{"compound": "HgMg5O6", "space_group": "No. 12", "method": "OFR2", "theoretical electronic band gap [eV]": 1.65}
{"compound": "alpha-PbO", "space_group": "P4/nmm", "method": "rVV10", "effective mass of electrons [mₑ]": 0.30}
{"compound": "VNbLi2S4", "space_group": "No. 187", "method": "DFT-r2SCAN", "Hill-averaged shear modulus GH [GPa]": 61.76, "modulus of elasticity (Hill average) [GPa]": 149.3, "elastic modulus C11 [GPa]": 198.9, "elastic modulus C12 [GPa]": 52.54, "elastic modulus C13 [GPa]": 34.18}
{"compound": "Au2Ti", "space_group": "No. 139", "system": "biaxially strained by -0.75% in the (110) plane", "method": "AM05", "remark": "doubtful: the smearing may have much effect on the result", "density of states within about 0.2 eV of the Fermi energy [states/eV per atom]": 0.714, "spin polarisation near the Fermi level [%]": 11.69, "max. atomic spin moment ms [Bohr magnetons]": 0.112}
{"compound": "Fe5CoPd3Pt", "space_group": "Pmm2", "method": "DFT-r2SCAN", "net magnetic moment μ [Bohr magnetons per atom]": 1.89}
{"compound": "CoSc2Mg2", "space_group": "No. 139", "system": "at 8 gigapascals", "method": "LAK", "mean atomic volume [A^3/atom]": 18.6}
{"compound": "V2Cr2Al5", "space_group": "Immm", "system": "+1% biaxial strain in the (001) plane", "method": "DFT-r2SCAN", "density of states within about 0.2 eV of the Fermi energy [states/eV per atom]": 0.577, "spin polarisation near the Fermi level [%]": -40.47, "max. atomic spin moment ms [Bohr magnetons]": 3.250, "E_strained − E_unstrained [meV atom⁻¹]": 6.680, "mean in-plane normal stress in the tension-positive convention [GPa]": 1.929}
{"compound": "KCaSbCl6", "space_group": "P312", "method": "HSE06+BSE", "binding energy of the lowest Q = 0 exciton [eV]": 1.132, "E_opt (first bright exciton) [eV]": 3.329, "index of refraction at 589 nm (excitons included)": 2.035}
{"compound": "CuO", "space_group": "Fm-3m", "lab value": "CuO (tenorite, C2/c): density = 6.4 g/cm³", "method": "DFT-PBEsol", "ρ_calc [g/cm3]": 7.245, "mean NN distance [angstrom]": 2.089, "cell parameter a [angstrom]": 4.178, "mean Cu-site bond distance (CN = 6) [angstrom]": 2.089}
{"compound": "anti-ThCr2Si2-type BiGd2O2", "system": "biaxially strained by +1% in the (001) plane", "method": "DFT-r2SCAN", "density of states within about 0.2 eV of the Fermi energy [states/eV per atom]": 0.130, "spin polarisation near the Fermi level [%]": -3.06, "max. atomic spin moment ms [Bohr magnetons]": 6.917, "E_strained − E_unstrained [meV atom⁻¹]": 2.309, "mean in-plane normal stress in the tension-positive convention [GPa]": 1.735}
{"compound": "In2CdCs4Cl12", "space_group": "No. 166", "system": "at the lattice parameters of Cs4CdBi2Cl12", "method": "DFT-HSE06", "theoretical electronic band gap [eV]": 3.08}
{"compound": "Nb2GaC (niobium gallium carbide)", "space_group": "No. 160", "method": "SOGGA11", "mean atomic volume [A^3/atom]": 14.7}
{"compound": "ordered Zn0.5Cd0.5H2F4", "space_group": "No. 22", "method": "SevenNet-0+D3(BJ) (machine-learned potential)", "E_f [eV per atom]": -1.86}
{"compound": "D022 TaAl3", "space_group": "I4/mmm", "lab value": "formation enthalpy = -95.3 kJ/mol (298 K, Knudsen effusion mass spectrometry)", "method": "DFT-PBEsol", "E_f [eV per atom]": -0.32}
{"compound": "Pb4Ti7", "space_group": "No. 166", "method": "DFT-PBEsol", "theoretical electronic band gap [eV]": 0.00}
{"compound": "MoSrF6", "space_group": "No. 166", "method": "DFT-r2SCAN", "density of states within about 0.2 eV of the Fermi energy [states/eV per atom]": 0.739, "spin polarisation near the Fermi level [%]": 100, "max. atomic spin moment ms [Bohr magnetons]": 1.736}
{"compound": "Rb2TeO2F4", "space_group": "I4/m", "system": "-2.25% uniaxial strain along [100], other dimensions held", "method": "DFT-r2SCAN", "theoretical electronic band gap [eV]": 4.02}
{"compound": "TaLa4As2Te", "space_group": "No. 10", "method": "DFT-PBEsol", "mean atomic volume [A^3/atom]": 29.4}
{"compound": "TlInCl6", "space_group": "No. 148", "method": "DFT-r2SCAN", "remark": "doubtful", "hole conductivity effective mass (directional harmonic mean) [mₑ]": 1.315}
{"compound": "NbRu4Mo5", "space_group": "P4/mmm", "method": "rSCAN", "density of states within about 0.2 eV of the Fermi energy [states/eV per atom]": 1.185}
{"compound": "BeNa2GeSb2", "space_group": "No. 156", "method": "PET-OMAD-S (machine-learned potential)", "K0 [GPa]": 32}
{"compound": "RhAuO2", "space_group": "No. 166", "system": "+1.8% shear deformation between [1-100] and [0001]", "method": "SCAN0", "strong optical absorption onset E_onset at 10 μm⁻¹ [eV]": 3.464, "power reflection coefficient at 589 nm [%]": 25.86, "refractive index n (λ = 589 nm)": 3.070, "k (589 nm)": 0.000, "refractive index n (λ = 193 nm)": 2.356, "k (193 nm)": 2.266}
{"compound": "CdAg3KC6N6", "space_group": "No. 149", "method": "DFT-HSE06", "theoretical minimum direct energy gap [eV]": 3.966}
{"compound": "wurtzite-derived Mg2PN3", "system": "biaxially strained by +2.4% in the (100) plane", "method": "DFT-HSE06", "theoretical minimum direct energy gap [eV]": 5.747, "hole conductivity effective mass (directional harmonic mean) [mₑ]": 1.134, "mean in-plane normal stress in the tension-positive convention [GPa]": 7.261}
{"compound": "MgCdZnPbS4", "space_group": "I-4", "method": "PET-OMAD-S (machine-learned potential)", "elastic modulus C44 [GPa]": 13.26, "isotropic Poisson ratio (VRH)": 0.428, "aggregate compressional wave velocity VP [km s⁻¹]": 3.825, "S-wave velocity of the polycrystalline material [km s⁻¹]": 1.355, "Debye temperature ΘD from the average sound velocity [K]": 157.5}
{"compound": "ordered Mg0.5Zn0.5Se", "space_group": "No. 160", "method": "DFT-PBEsol", "elastic modulus C13 [GPa]": 35.42, "elastic modulus C33 [GPa]": 97.49, "elastic modulus C44 [GPa]": 15.40, "isotropic Poisson ratio (VRH)": 0.340, "aggregate compressional wave velocity VP [km s⁻¹]": 4.373, "S-wave velocity of the polycrystalline material [km s⁻¹]": 2.155}
{"compound": "ordered Hf0.25Ti0.25Zr0.5Se2", "space_group": "No. 5", "method": "rev-vdW-DF2", "mean atomic volume [A^3/atom]": 24.2}
{"compound": "Cu3AgS2", "space_group": "No. 166", "method": "optB88-vdW", "density of states within about 0.2 eV of the Fermi energy [states/eV per atom]": 0.146}
{"compound": "Fe4NiGa2", "space_group": "R-3m", "system": "-1.5% biaxial strain in the (0001) plane", "method": "optB88-vdW", "net magnetic moment μ [Bohr magnetons per atom]": 1.17}
{"compound": "Zn8IrCu3", "space_group": "No. 221", "method": "PET-OMat-S (machine-learned potential)", "remark": "without LO-TO splitting", "highest phonon wavenumber at q = 0 (without LO–TO splitting) [cm-1]": 199}
{"compound": "27H-carborundum", "system": "biaxially strained by -0.5% in the (0001) plane", "lab value": "unstrained SiC (cubic, F-43m): smallest direct gap = 6.0 eV (300 K)", "method": "DFT-HSE06", "theoretical minimum direct energy gap [eV]": 4.079, "E_strained − E_unstrained [meV atom⁻¹]": 1.024, "mean in-plane normal stress in the tension-positive convention [GPa]": -3.223}
{"compound": "BiZrSr2O6", "space_group": "No. 14", "method": "DFT-PBEsol", "E_f [eV per atom]": -2.63}